Computed values

tetragonal Ba$_{3}$SiO$_{5}$ (I4/mcm); r²SCAN; mean linear thermal expansion (100 K) 14.1 ppm/K; mean linear thermal expansion (200 K) 17.3 ppm/K; mean linear thermal expansion (300 K) 18.3 ppm/K; mean linear thermal expansion (400 K) 18.8 ppm/K; mean linear thermal expansion (500 K) 19.1 ppm/K